Computed values

When a (01-18) slab of NbSc15Bi12Ca16S20 (space group #160) is calculated with r²SCAN (remark: on the Ca6Bi4Sc5S10 side of (01−18), next to Ca and Nb), the r2SCAN dissociative adsorption energy of H2 (adjacent fragments) is -0.05 eV.

We ran r2SCAN+rVV10 on AlGeSe4 (space group #121) and found that its shear modulus of elasticity is 13 GPa and its modulus of elasticity in tension is 34 GPa.

When a (100) slab of Pb5TlCs6Br18 (space group #2) is calculated with r2SCAN+rVV10, the surface formation energy is 0.24 J/m^2.

When LiZn6Al17Te32 (space group P1) is calculated with HSE, the cell volume per atom is 31.3 A^3/atom.

We ran r²SCAN on the (100) surface of CaCdO2 (space group Fd-3m) and found that its surface formation energy is 0.76 J/m^2.

When NaSc7Ta4WC9F6 (space group Cm) is calculated with r²SCAN, the cell volume per atom is 12.7 A^3/atom.

When 33R-SiC (space group R3m) is calculated with r²SCAN (remark: no self-trapped carrier was found), the self-trapping energy of the hole polaron is 0.00 eV.

When interstitial H in TaAlB4 (space group P6/mmm) is calculated with r²SCAN, the Δμ_tot of the cell upon incorporation of a single H atom is 0.00 Bohr magnetons.

When BaLa3Sb3 (space group R3c) is calculated with r²SCAN, the enthalpy of formation is -1.32 eV/atom.

When a (0001) slab of Ni2Co (space group #164) is calculated with r²SCAN, the H2S adsorption energy ΔE_ads in the molecular state from r2SCAN is -0.48 eV.

We ran r²SCAN on Co4YB4 (space group #137) and found that its enthalpy of formation is -0.42 eV/atom.

When a neutral oxygen-site vacancy (VO) in Lu2CoS2O14Te2 (space group #2) (oxygen chemical potential at its upper limit) is calculated with r2SCAN+U, the E_form is 3.17 eV.

We ran HSE on CdInAlSnN4 (space group I-4) and found that its calculated energy gap is 1.52 eV.

When SnOF2 (space group C2/c) is calculated with r2SCAN+rVV10, the calculated energy gap is 2.46 eV.

When KSc12Mg12B42 (space group P6/mmm) is calculated with r2SCAN+rVV10, the net spin moment is 0.00 μB per atom.

When CaBaGeO4 (space group #62) is calculated with HSE, the calculated energy gap is 5.54 eV.

When CuNiH (space group #129) is calculated with r²SCAN, the cell volume per atom is 8.0 A^3/atom.

When the (110) surface of TaFeCo (space group Imma) is calculated with r²SCAN, the surface formation energy is 2.91 J/m^2.

We ran r²SCAN on Mg2SbN3 (space group #12) and found that its cell volume per atom is 10.7 A^3/atom.

When Cd4Nb2O9 (space group P-3c1) is calculated with r²SCAN, the shear modulus of elasticity is 43 GPa and the modulus of elasticity in tension is 117 GPa.

When a (101) slab of weberite-type TaLa3O7 is calculated with r²SCAN, the VBM depth below vacuum is 5.89 eV.

We ran r2SCAN+rVV10 on germanium(IV) oxide (space group #164) and found that its shear modulus of elasticity is 50 GPa and its modulus of elasticity in tension is 126 GPa. Measurements on GeO2 (amorphous) find a Young's modulus of 43.1 GPa. Measurements on GeO2 (amorphous, vitreous) find a shear modulus of 18.1 GPa (298 K).

When Ac2Si2S7 (space group #7) is calculated with HSE, the calculated energy gap is 3.61 eV.

When KNaH4N6O18 (space group #1) is calculated with r2SCAN+D3, the shear modulus of elasticity is 6 GPa and the modulus of elasticity in tension is 15 GPa.